Computed values

AgNaSc2Te4 in P4/mmm, no. 123
functional: DFT-r2SCAN
formation energy per atom: -1.00 eV/atom

GeSiTi2 in C2/m, no. 12
functional: PET-OMat-S (machine-learned potential)
formation energy per atom: -0.50 eV/atom

MoSeTe in Pm, no. 6, 2D sheet, 1L
functional: optB88-vdW
remark: doubtful: it includes the strain energy of another functional's geometry
formation energy per atom: -0.27 eV/atom

O4SnTi in Cmmm, no. 65
functional: DFT (LDA)
formation energy per atom: -2.61 eV/atom

O6SnSr2Zr in P4/mbm, no. 127
functional: DFT-PBEsol
remark: doubtful: it includes the strain energy of another functional's geometry
formation energy per atom: -2.88 eV/atom

LaB2C2 in P4/mbm
functional: PET-MAD-S 1.6 (machine-learned potential)
formation energy per atom: -0.57 eV/atom

F4InTi in P-43m, no. 215
functional: DFT-PBEsol
formation energy per atom: -2.48 eV/atom

3R-MoSSe, 2D sheet, 1L
functional: PBE+D3(BJ)
formation energy per atom: -0.73 eV/atom

Ca3LaSn2 in P-3m1, no. 164
functional: DFT-r2SCAN
formation energy per atom: -0.71 eV/atom

Al4GaSb5 in Imm2, no. 44
functional: DFT-r2SCAN
formation energy per atom: -0.25 eV/atom

IrScSi3 in I4mm, no. 107
functional: DFT (LDA)
remark: doubtful: it includes the strain energy of another functional's geometry
formation energy per atom: -0.67 eV/atom

NbVAs4 in Cm
functional: WC
remark: doubtful: it includes the strain energy of another functional's geometry
formation energy per atom: -0.49 eV/atom

GeO8SiSn2 in Immm, no. 71
functional: DFT-PBE
remark: doubtful: it includes the strain energy of another functional's geometry
formation energy per atom: -1.76 eV/atom

BrCl3Cs4 in Im-3m, no. 229
functional: PET-OMat-S (machine-learned potential)
formation energy per atom: -2.02 eV/atom

CSi10Sn in Cm, no. 8
functional: DFT-PBE
formation energy per atom: 0.20 eV/atom

Se4TiW, 2D sheet
functional: WC
formation energy per atom: -0.73 eV/atom